DFT results

Task: estimate the r2SCAN result for BaPt2In9 (P6/mmm).
Answer: interband ε2 (3 eV) 11 and interband ε2 (5 eV) 4.7

Task: estimate the r2SCAN+U+rVV10 result for Fe2CrBr8 (Cm).
Answer: mean Bader basin volume (Fe) 13.2 Å³, mean Bader basin volume (Cr) 10.3 Å³ and mean Bader basin volume (Br) 35.6 Å³

Q: What does r2SCAN give for SrAg3S3 (R-3)?
A: The states at the Fermi level per eV per atom of its element (Ag 4d) is 0.48, the states at the Fermi level per eV per atom of its element (Sr 4d) is 0.13 and the states at the Fermi level per eV per atom of its element (S 3p) is 1.11.

Task: estimate the HSE06 result for K₆I₅Br (C2/m).
Answer: calculated least direct gap 5.02 eV, calculated band gap with spin-orbit coupling 4.69 eV and calculated least direct gap with spin-orbit coupling 4.69 eV

Q: What does r2SCAN+U give for RuMnBa₄O₈ (Cmmm)?
A: The largest spin moment within a sphere is 3.35 μB.

Q: What does r2SCAN give for ordered Nb₇W₀.₅Mo₀.₅ (Cmmm)?
A: The resistivity times mean free path along worst axis is 8.08 ×10⁻¹⁶ Ω m².

Task: estimate the r2SCAN result for GaIn₄Zn₃Sr₂ (P-4m2).
Answer: nearest neighbours (Zn–In) 2.64 Å, nearest neighbours (In–Ga) 2.76 Å and nearest neighbours (Sr–In) 3.46 Å

Task: estimate the r2SCAN shifted to the HSE06 gap result for RbScCr2O8 (Pnma).
Answer: refractive index at long wavelengths 2.01, electronic permittivity 4.04, refractive index at 589 nm 2.09, birefringence at long wavelengths 0.014, birefringence at 589 nm 0.020 and Abbe number 17

Task: estimate the r2SCAN result for SrInGa3 (Cmcm).
Answer: permittivity at 633 nm (ε1) -0.43 and permittivity at 633 nm (ε2) 29

Q: What does r2SCAN give for Y2MgPd3Ge4 (P-4m2)?
A: The electrons per atom (filled shells, Ge 4p) is 3.1 and the band centre from the Fermi level (filled shells, Ge 4p) is -3.10 eV.

Q: What does r2SCAN give for Y₈AsP₃S₄ (R-3m)?
A: The states at the Fermi level per eV per atom of its element (Y 4d) is 0.52, the states at the Fermi level per eV per atom of its element (As 4s) is 0.002, the states at the Fermi level per eV per atom of its element (As 4p) is 0.088, the states at the Fermi level per eV per atom of its element (P 3p) is 0.073 and the states at the Fermi level per eV per atom of its element (S 3p) is 0.072.

Q: What does r2SCAN give for Fe₁₁Mo₆C₅ (C2/m)?
A: The net magnetic moment is 1.29 μB/atom.